BaMg5 (P6/mmm, no. 191) was studied in DFT (r2SCAN), where its average volume per atom equals 29.2 Å³ per atom.